DFT results

At the optB88-vdW level, the neutral iodine vacancy (VI) in hexagonal La2Ir2I (P63/mmc) (calculated in a cell of 30 atoms) shows a density of states within about 0.4 eV of the Fermi level of 0.702 states/eV per atom.
At the r2SCAN level, neutral carbon on the nitrogen site (CN) in tetragonal Hf2TiCN2 (I4/mmm) (calculated in a cell of 30 atoms) shows a density of states within about 0.4 eV of the Fermi level of 0.247 states/eV per atom.
According to PBEsol, HfZr7C8 (C2/m) has a density of states within about 0.4 eV of the Fermi level of 0.161 states/eV per atom.
At the PBE level, an indium atom occupying a germanium lattice site (InGe) (site 2 of 2) in 2H-CaGe2 (1 in every 16 substituted) shows a density of states within about 0.4 eV of the Fermi level of 0.118 states/eV per atom.
According to LDA, trigonal Si3CGe2 (P3m1) has a density of states within about 0.4 eV of the Fermi level of 0.127 states/eV per atom.
According to PBEsol, O substituting for N (site 3 of 4) in Hf5Zr2N7 (Immm) (7.14% O) has a density of states within about 0.4 eV of the Fermi level of 0.293 states/eV per atom.
According to PBE, Cu substituting for Ni in LuNi2B2C (I4/mmm) (10% Cu) (remark: doubtful: the average over energy may be far from the value at the Fermi level itself, and can even change the other way) has a density of states within about 0.4 eV of the Fermi level of 0.432 states/eV per atom.
At the revPBE level, tetragonal IrCu4Al5 (P4/m) shows a density of states within about 0.4 eV of the Fermi level of 0.231 states/eV per atom.
According to r2SCAN+D3(BJ), an indium atom occupying a platinum lattice site (InPt) in trigonal SnPt2Se6 (P-3m1) (x_In = 25%) has a density of states within about 0.4 eV of the Fermi level of 0.251 states/eV per atom.
According to r2SCAN+SOC, an antimony atom occupying a selenium lattice site (SbSe) in hexagonal NbMoS2Se2 (P-6m2) (1 in every 8 substituted) has a density of states within about 0.4 eV of the Fermi level of 0.299 states/eV per atom.
According to PBEsol, Fe3Pt2Pd3Ni4 (P2/m) has a density of states within about 0.4 eV of the Fermi level of 0.912 states/eV per atom, a spin polarisation near the Fermi level of -52.65 % and a largest spin moment on one atom of 3.097 μB.
According to PBE, a neutral interstitial oxygen atom (O_{i}) in C15 HfW2 (Fd-3m) (calculated in a cell of 24 atoms) has a density of states within about 0.4 eV of the Fermi level of 0.457 states/eV per atom.
According to SCAN, a cadmium atom occupying an aluminum lattice site (CdAl) (site 2 of 2) in rhombohedral Al4Zr2C5 (R-3m) (x_Cd = 25%) has a density of states within about 0.4 eV of the Fermi level of 0.329 states/eV per atom.
At the PBEsol level, the neutral oxygen vacancy (VO) (site 1 of 3) in orthorhombic ordered Ta0.25Nb0.75O2 (Cmmm) (calculated in a cell of 24 atoms) (remark: doubtful: the average over energy may be far from the value at the Fermi level itself, and can even change the other way) shows a density of states within about 0.4 eV of the Fermi level of 0.295 states/eV per atom.
According to r2SCAN, the neutral niobium vacancy (VNb) in Nb2CSn MAX phase (P63/mmc) (calculated in a cell of 32 atoms) has a density of states within about 0.4 eV of the Fermi level of 0.489 states/eV per atom.
At the PBEsol level, a zinc atom occupying an aluminum lattice site (ZnAl) in cubic CoCuAl (F-43m) (x_Zn = 12.5%) shows a density of states within about 0.4 eV of the Fermi level of 1.158 states/eV per atom, a spin polarisation near the Fermi level of -53.18 %, a net spin moment of the cell of 6.465 μB and a largest spin moment on one atom of 0.864 μB.
At the PBE+rVV10L level, a bismuth atom occupying an arsenic lattice site (BiAs) in tetragonal SrCuNiAs2 (I-4m2) (1 in every 10 substituted) shows a density of states within about 0.4 eV of the Fermi level of 0.420 states/eV per atom.
According to PBEsol, substitutional lead (PbSn) in β-Sn (x_Pb = 3.12%) has a density of states within about 0.4 eV of the Fermi level of 0.507 states/eV per atom.
At the PBEsol level, an arsenic atom occupying a germanium lattice site (AsGe) (site 2 of 5) in orthorhombic ordered Sn0.5Ge0.5 (Imm2) (x_As = 20%) shows a density of states within about 0.4 eV of the Fermi level of 0.290 states/eV per atom.
According to optB86b-vdW, γ-MoC (P-6m2) has a density of states within about 0.4 eV of the Fermi level of 0.226 states/eV per atom.
According to PBE, Cu substituting for Ni in NiB (Cmcm) (8.33% Cu) has a density of states within about 0.4 eV of the Fermi level of 0.349 states/eV per atom.
At the revTPSS level, an arsenic atom occupying a sulfur lattice site (As_{S}) (next to 2 Nb and 1 W) in orthorhombic VW2NbS8 (Pmm2) (x_As = 12.5%) (remark: doubtful: the average over energy may be far from the value at the Fermi level itself, and can even change the other way) shows a density of states within about 0.4 eV of the Fermi level of 0.481 states/eV per atom.
According to vdW-DF, face-centered cubic Au (remark: doubtful) has a density of states within about 0.4 eV of the Fermi level of 0.332 states/eV per atom.
According to r2SCAN, tetragonal PbSiGe2 (P-4m2) has a density of states within about 0.4 eV of the Fermi level of 0.071 states/eV per atom.
At the r2SCAN level, an iron atom occupying a nickel lattice site (FeNi) in C15 ScNi2 (1 in every 16 substituted) shows a density of states within about 0.4 eV of the Fermi level of 0.729 states/eV per atom, a spin polarisation near the Fermi level of -13.07 %, a net spin moment of the cell of 2.694 μB and a largest spin moment on one atom of 2.725 μB.
At the PBEsol level, a carbon atom occupying a nitrogen lattice site (CN) (next to 2 Mo and 4 Nb) in orthorhombic NbMoN2 (Pmm2) (x_C = 6.25%) shows a density of states within about 0.4 eV of the Fermi level of 0.356 states/eV per atom.
According to PBEsol, the neutral indium vacancy (VIn) (next to 8 In and 4 La) in tetragonal LiLaIn6 (P4/mmm) (calculated in a cell of 32 atoms) has a density of states within about 0.4 eV of the Fermi level of 0.480 states/eV per atom.
According to PBE, the neutral scandium vacancy (VSc) in cubic Lu3ScS4 (Pm-3m) (calculated in a cell of 32 atoms) has a density of states within about 0.4 eV of the Fermi level of 0.416 states/eV per atom.
According to PBEsol, Li substituting for Cu in NaCu2 (Fd-3m) (1 in 16) has a density of states within about 0.4 eV of the Fermi level of 0.283 states/eV per atom.
At the PBEsol level, N substituting for O (site 2 of 4) in YBCO (YBa2Cu3O7) (14.3% N) shows a density of states within about 0.4 eV of the Fermi level of 0.557 states/eV per atom.
At the PBEsol level, a titanium atom occupying a hafnium lattice site (TiHf) in C15 HfNi2 (1 in every 8 substituted) shows a density of states within about 0.4 eV of the Fermi level of 0.830 states/eV per atom.
At the PBEsol level, monoclinic Pb2Si4C3Ge3 (Cm) shows a density of states within about 0.4 eV of the Fermi level of 0.287 states/eV per atom.